First-principles data

| compound | symmetry | case | method | remark | result |
|---|---|---|---|---|---|
| HfTiSi$_{2}$ | Pmc2$_{1}$ | (010) surface plane, thickness t = 15.3 Å | vdW-DF-cx | - | DOS within ~0.2 eV of E$_{F}$ 0.594 states/eV per atom |
| 4H hexagonal elemental silver | - | (0001) surface plane, thickness t = 7.0 Å | LDA | - | DOS within ~0.2 eV of E$_{F}$ 0.307 states/eV per atom |
| Sc$_{2}$CO | P$\bar{6}$m2 | - | PBE | - | DOS within ~0.2 eV of E$_{F}$ 0.070 states/eV per atom |
| Pb | Fm-3m | (001) surface, 14.8 Å film | PBEsol | doubtful: the k-mesh, or the interpolation on it, may be too coarse | DOS within ~0.2 eV of E$_{F}$ 0.470 states/eV per atom |
| Os | P63/mmc | (10-10) surface, 11.9 Å film | r2SCAN | - | DOS within ~0.2 eV of E$_{F}$ 0.843 states/eV per atom |
| Fe | - | (001) film, about 7 Å thick, with Co for the outermost Fe | PBE | - | DOS within ~0.2 eV of E$_{F}$ 0.999 states/eV per atom; spin polarization near E$_{F}$ -59.33 %; maximum local spin moment 2.536 Bohr magnetons |
| Ru$_{2}$IrAg | Pmmm | - | PBE | - | DOS within ~0.2 eV of E$_{F}$ 1.176 states/eV per atom; ⟨v$_{F}$⟩ 3.265 10⁵ m/s; isotropic shear modulus μ (Hill approximation) 114.3 GPa; E$_{Hill}$ 289.0 GPa; ν$_{VRH}$ 0.265; longitudinal wave speed c$_{L}$ in a polycrystal 5.055 km s⁻¹ |
| CsCl-type CoTi | - | (110) surface plane, thickness t = 12.7 Å | PBE | doubtful | DOS within ~0.2 eV of E$_{F}$ 0.799 states/eV per atom; maximum local spin moment 0.922 Bohr magnetons |